HSE06-D3//r2SCAN+rVV10 predicts that Si(OEt)4 adsorbed on bare wurtzite ZnO(10-10) (molecular adsorbate, areal density 0.54 nm⁻²) (remark: not checked against measurements) has an adsorption energy (negative if bound) of -2.90 eV.